Compound & Space group & Case & Functional & Remark & Result \\
\hline
diamond cubic Si & - & (Se_Si + Pt_Si) complex, net spin 0 μB at charge +2 and 1 μB at charge +1 & HISS & - & mass-weighted displacement ΔQ between charge states +2 and +1 1.69 amu^½ Å; maximum atomic displacement between charge states +2 and +1 0.10 Å \\
amorphous In-Ga oxide (In:Ga = 2:1) & - & In atom (bonded to 5 O; 3.95 Å from the defect) at interstitial H (charge +1; as a hydroxyl; nearest metals In at 2.4 Å, In at 2.4 Å, In at 2.7 Å, Ga at 2.7 Å and Ga at 2.9 Å) & HSE06 on r²SCAN geometries & such values missed their lab check, which had only other elements; a learned potential made the glass; the sign means little, as η is near 1 & ¹¹⁵In quadrupolar coupling constant C_Q 202 MHz \\
SiO2 glass with six Si atoms per OH group (represented by Si36O75H6) & - & reaction Si-OH + H2S → Si-SH + H2O of one molecule with one Si-OH bond, at one 1.62 Å bond picked for a low product, with the attacked Si bonded to 4 O, and the leaving O to 1 H and 1 Si at an angle of 118° to the bond & r²SCAN on r²SCAN+rVV10 geometries & barely checked against measurements; the glass is a bond-switching model; probably about 0.2 eV too low, to judge by coupled cluster on molecules & transition-state energy relative to the gas-phase molecule and pristine glass 1.78 eV; ΔE‡ relative to the molecule's lowest minimum beside the bond 2.13 eV \\
clean Al(111) surface & - & band of the antisymmetric Si-C stretch of CH3 bonded to Si (one mode per cell) at the reacting site after the step SiMe3* → SiMe2* + Me* (earlier: SiMe3(NMe2) dissociates at its bond to NMe2), 1.1 nm² cell & DFT (PBEsol) & such values missed their lab check in r2SCAN+rVV10; the product may have lower forms & wave number (harmonic) 632 cm⁻¹ \\
O-deficient orthorhombic Pca2_1 HfO2 with uncompensated vacancies on 3.12% of the O sites & - & (111) film at +2% biaxial strain, Hf32O62 cell, uniform polarization reversal with the polar and spacer layers swapping roles & DFT (r2SCAN) & not checked against measurements & energy of the switched state referenced to the as-built state, dopants staying on the same sites 17.1 meV per formula unit; ferroelectric polarization Ps along c, half of the total reversal 2P_s 46.7 μC/cm2 \\
exchange reaction SiH(CH3)3(g) + GeH4(g) → SiH2(CH3)2(g) + GeH3CH3(g) & - & - & transition-state theory with Eckart tunneling on r²SCAN-D4//ωB97X-D3(BJ) & not checked against measurements & common logarithm of the high-pressure limiting rate coefficient in cm³ molecule⁻¹ s⁻¹ at 100 °C -57.7; common logarithm of the high-pressure limiting rate coefficient in cm³ molecule⁻¹ s⁻¹ at 200 °C -48.4; common logarithm of the high-pressure limiting rate coefficient in cm³ molecule⁻¹ s⁻¹ at 300 °C -42.3; common logarithm of the high-pressure limiting rate coefficient in cm³ molecule⁻¹ s⁻¹ at 400 °C -37.9 \\
gaseous PH(NEtMe)2 & - & name: bis(ethylmethylamino)phosphine & G0W0@ωB97X-D3(BJ)//ωB97X-D3(BJ) & - & binding energy of occupied level 13, counted from the highest, with levels of like energy grouped 18.3 eV; binding energy of occupied level 14, counted from the highest, with levels of like energy grouped 19.6 eV \\
hydrogen-assisted abstraction RhCl3* + H* → RhCl2* + HCl* on Rh(111) precovered with 11.9 H per nm² & - & 1.01 nm² cell & RPBE//rev-vdW-DF2 & the barrier may be too high, as the path starts above the reactants' lowest state; the barrier may be too low, as DFT didn't follow the whole path; DFT didn't follow the whole path & E_act vs. separately adsorbed reactants 1.44 eV \\
Ge(111), with one H on each top Ge atom & - & etch step (*Ge)GeH3 + HF(g) → *GeH + GeH3F(g) (HF breaking the last Ge-Ge back bond), 1.25 nm² cell & HSE06-D3(BJ)//r²SCAN+rVV10 with a CCSD(T) cluster correction & r2SCAN+rVV10 missed its lab check on barriers & reaction barrier measured from the adsorbed initial state 2.12 eV; E(TS) − E(separated reactants) 1.98 eV; E(TS) − E(adsorbed products) 1.98 eV \\
4H-SiC & P63mc & Mg on Si's site next to N on C's site, 4H polytype, charge +1, spin 1, on the hexagonal site of C and the quasi-cubic site of Si, about Cs symmetry, nucleus: Si with 4 C at 1.85 to 1.88 Å, 1.85 Å from the atom with the most spin, mean of 2 alike, the higher in isotropic coupling's size of 2 such & DD-PBE0 on HSE06 geometries & the isotropic part lacks core polarization & Si-29 contact hyperfine constant 12.0 MHz; anisotropic ²⁹Si hyperfine constant b (A∥ = a + 2b) 0.23 MHz \\
the reactant complex of the gas-phase oxidative addition Ru(acac)2(CO) + HI → RuH(acac)2I(CO) & - & singlet; acac: acetylacetonate & ωB97X-D3(BJ) & - & entropy change from the isolated reactants at 298 K and 1 bar -130.8 J/(mol K); net Hirshfeld charge on the first reactant moiety -0.23 e \\
gaseous CBrI2 & - & name: bromodiiodomethyl radical & binary-encounter-Bethe (BEB) theory on Hartree-Fock orbitals with an ωB97M-V threshold & this method missed its lab check & σ_max (total electron-impact ionization) 15.7 Å² \\
amorphous In-Zn-O with In:Zn = 2:1 & - & In atom (bonded to 5 O at 2.06 to 2.21 Å), defect-free, quenched sample 7 & LAK on r²SCAN geometries & such values missed their lab check, which had only other elements; a learned potential made the glass; the sign means little, as η is near 1 & ¹¹⁵In quadrupolar coupling constant C_Q -73 MHz \\
planar-constrained hexagonal h-AlN with 8.33% of the cations replaced by Mg and 8.33% by Zr & - & clamped to the wurtzite phase's (0001) plane at +3% biaxial strain, one quasi-random Al40Mg4Zr4N48 cell & DFT (r2SCAN) & not checked against measurements & energy relative to the wz film 144.0 meV per formula unit \\
pre-reaction complex of the gas-phase protolysis PtF6 + HN(CH3)2 → Pt(N(CH3)2)F5 + HF & - & triplet & ωB97X-D3(BJ) & - & d(H–F) for the bond formed by the reaction 1.51 Å; H-F Mayer bond order (bond formed by the reaction) 0.18 \\
decomposition of surface-bound SiBrI to surface-bound SiBr and I on Si-terminated ZrSi2(021) (c < a < b) & - & - & optB88-vdW//rev-vdW-DF2 & the same calculation in rev-vdW-DF2 missed its lab check & activation energy from the adsorbed reactant 0.15 eV \\
aqueous cleavage of the Si-N bond of SiCl(OH)2-NHSiH3 (a cluster model of nitride with leftover Cl) by HF with H3PO4 & - & 3 further explicit waters, etchant at 1 mol/L, its parts already together, associative path & B3LYP-D4/C-PCM & this method missed its lab check; ωB97M-V's Si-N barriers are far below those from measured etch rates & free energy rise between the two structures that determine the ωB97M-V barrier (25 °C) 47.0 kJ mol⁻¹ \\
one Si atom on free-standing pristine monolayer 1H-WSe2 & - & - & RPBE-D3(0) on r²SCAN+rVV10 geometries & barely checked against measurements; a lower state that displaces an atom of the sheet isn't counted & adsorption energy at the most favorable site (isolated-atom reference, positive if exothermic) 1.31 eV \\
clean (010) facet of β-Ga2O3 & - & reaction GaCl3(NMe3)2* + 3 H* (on O) → Ga vacancy holding 3 H + GaCl3(NMe3)2(g) at a top Ga atom (originally bonded to 3 O), 1.37 nm² cell & r²SCAN+rVV10 & not checked against measurements; a state may be metastable; the surface is metastable, as it has a lower form & etch product desorption energy 2.45 eV \\
insertion reaction SiBr4 + SiHCl → SiHBrClSiBr3 in the gas phase & - & - & transition-state theory with Eckart tunneling on PW6B95-D3(BJ)//ωB97X-D3(BJ) & the same calculation in ωB97M-V missed its lab check on rates; may be far slower at low pressure & common logarithm of the high-pressure limiting rate coefficient in cm³ molecule⁻¹ s⁻¹ at 100 °C -13.6; common logarithm of the high-pressure limiting rate coefficient in cm³ molecule⁻¹ s⁻¹ at 200 °C -13.8; common logarithm of the high-pressure limiting rate coefficient in cm³ molecule⁻¹ s⁻¹ at 300 °C -13.8; common logarithm of the high-pressure limiting rate coefficient in cm³ molecule⁻¹ s⁻¹ at 400 °C -13.8 \\
hydrolytic cleavage of the cadmium–sulfur bond of the CdS model compound Cd(OH)(H2O)2-SH by H3O⁺ in aqueous acid & - & 3 further explicit waters, etchant at 1 mol/L, hydrolysis & ωB97M-V/SMD//B3LYP-D4 & this method missed its lab check; includes the metal's uptake of water; the metal may hold too few waters & electronic energy ΔE of the prereaction complex referenced to the free reactants -127.9 kJ mol⁻¹; electronic energy of the transition state relative to the separated reactants (2 Cd-O bonds form and Cd-S breaks) -71.9 kJ/mol; electronic energy of the post-reaction complex with respect to the separated reactants -78.8 kJ mol⁻¹ \\
wurtzite-type AlN with boron substituted on 8.33% and yttrium on 8.33% of the cation sites & - & stress-free, one quasi-random Al40B4Y4N48 cell, uniform polarization reversal through the layered hexagonal structure & DFT-LDA & the same calculation in r2SCAN+rVV10 missed its lab check; real films switch at far lower fields & theoretical intrinsic coercivity from the steepest slope of the polarization-reversal path, forward 27.3 MV/cm; intrinsic coercive field from the maximum slope of the switching path, backward 29.6 MV/cm \\
GaN(10-10), with one F on each top Ga and one H on each top N & - & surface Ga atom (bonded to 3 N, and to Cl of the adsorbate; 1.6 Å below the adsorbate-free surface's top heavy atom) beside reacted SiMe3Cl (split into C3H9FSi (with F from the slab, with no bond to the surface) and Cl (on Ga)), coverage 1.01 per nm² & HSE06 ΔSCF on r²SCAN+rVV10 geometries & its lab check passed, but had no case like this; other products may be lower & XPS chemical shift of Ga 2p3/2 from the substrate component 0.34 eV \\
Ru & Fm-3m & in compression along [111], other stresses relaxed & DFT (r2SCAN) & past the first instability in r2SCAN & true stress in compression at 16% strain 94.6 GPa \\
polar Pca2₁ ZrO2 containing Nd on 6.25% of cation sites together with compensating O-site vacancies on 1.56% of O sites & - & (001) film at 0% biaxial strain, one quasi-random Zr30Nd2O63 cell, uniform polarization reversal with oxygen crossing the cation planes, through Pbcm & DFT (r2SCAN) & not checked against measurements & ferroelectric switching barrier 139.2 meV per formula unit; energy of the switched state referenced to the as-built state, dopants staying on the same sites 4.4 meV per formula unit; ferroelectric polarization Ps along c, half of the total reversal 2P_s 67.5 μC/cm2 \\
diamond(111), with one H on each top C atom, after replacing 13.7 H per nm² by Cl & - & 0.88 nm² cell & r²SCAN+rVV10 & from a provisional projection; this coverage is unstable against its neighbours, or a lower structure was missed & average Cl–C ICOHP of added Cl bonded to 1 C -7.57 eV; mean ICOBI per Cl–C bond, added Cl with 1 C neighbours 0.94 \\
gas-phase ligand exchange Zr(N(CH3)2)4 + BH3 → ZrH(N(CH3)2)3 + BH2N(CH3)2 & - & - & transition-state theory with Eckart tunneling on PBE0-D3(BJ)//ωB97X-D3(BJ) & not checked against measurements; in ωB97M-V at 300 °C it's limited by collisions, so only an upper bound; a lower saddle may exist; overstated, as the saddle lies below the reactants; the pair may be trapped as a complex & common logarithm of the high-pressure limiting rate coefficient in cm³ molecule⁻¹ s⁻¹ at 100 °C -9.2; common logarithm of the high-pressure limiting rate coefficient in cm³ molecule⁻¹ s⁻¹ at 200 °C -9.2; common logarithm of the high-pressure limiting rate coefficient in cm³ molecule⁻¹ s⁻¹ at 300 °C -9.1; common logarithm of the high-pressure limiting rate coefficient in cm³ molecule⁻¹ s⁻¹ at 400 °C -9.1 \\
amorphous In-Zn-O with In:Zn = 1:1 & - & O atom (neighbours In at 2.07 Å (which has 4 O), In at 2.08 Å (5 O), In at 2.14 Å (6 O), In at 2.43 Å (6 O); 2.52 Å from the defect) at an O vacancy holding two H (charge 0; as two H on metals; the missing O was bonded to 2 In and 2 Zn; nearest metals Zn at 2.0 Å, In at 2.1 Å, Zn at 2.5 Å, In at 2.7 Å and In at 3.4 Å) & HSE06 ΔSCF on r²SCAN geometries & not checked against measurements; a learned potential made the glass; the structure isn't a minimum in HSE06 & XPS chemical shift ΔEb of the O 1s level relative to its mean in the defect-free film -0.18 eV \\
amorphous Ga-Zn oxide (Ga:Zn = 1:2) & - & nearest metal to an H on metal at an O vacancy holding two H (charge +2) & DFT (r2SCAN) & such values missed their lab check; a learned potential made the glass & absolute ⁷¹Ga C_Q (mean of 4 sites where that metal is Ga) 16.6 MHz; lowest gallium-71 quadrupolar coupling magnitude C_Q across 4 sites where the atom is gallium 11.7 MHz; max abs(C_Q) of ⁷¹Ga for 4 sites with Ga as that atom 19.5 MHz; 1σ width of the distribution of ⁷¹Ga quadrupolar coupling magnitudes C_Q over 4 sites where that atom is gallium 3.5 MHz \\
a-InGaZnO (In:Ga:Zn = 5:1:6) & - & In atom (bonded to 5 O and 1 H; to 5 O without the defect; 2.00 Å from the defect) at an O vacancy with one H 2.1 Å away (charge -1; as H on metal; the missing O was bonded to 2 In and 2 Zn; the metals nearest to the vacant site are In at 1.4 Å, Zn at 2.2 Å, Zn at 2.6 Å, Zn at 2.7 Å and In at 2.7 Å) & HSE06 on r²SCAN geometries & such values missed their lab check, which had only other elements; a learned potential made the glass; the structure isn't a minimum in HSE06; it may ionize in a larger cell; metals trap two of the electrons, and in HSE06 such forms are almost never as stable as charge +1; the sign means little, as η is near 1 & ¹¹⁵In quadrupolar coupling constant C_Q -110 MHz \\
IrSi & Pnma & F bound to the Ir vacancy, F next to 1 Si and 1 Ir & DFT (r2SCAN) & - & ħω_min of the three F normal modes (frozen host) 29 meV; F vibrational energy ħω (middle of three modes, frozen host lattice) 46 meV; ħω_max of the three F modes (fixed host) 55 meV \\
gaseous GaMe3(NCMe) & - & name: (acetonitrile)trimethylgallium & binary-encounter-Bethe (BEB) theory on G0W0 levels//ωB97X-D3(BJ) & not checked against measurements & Maxwell-averaged electron ionisation rate coefficient ⟨σv⟩ at Te = 2 eV 6.4e-16 m³/s; Maxwell-averaged electron ionisation rate coefficient ⟨σv⟩ at Te = 3 eV 4.7e-15 m³/s; Maxwell-averaged electron ionisation rate coefficient ⟨σv⟩ at Te = 5 eV 2.9e-14 m³/s; Maxwell-averaged electron ionisation rate coefficient ⟨σv⟩ at Te = 10 eV 1.4e-13 m³/s \\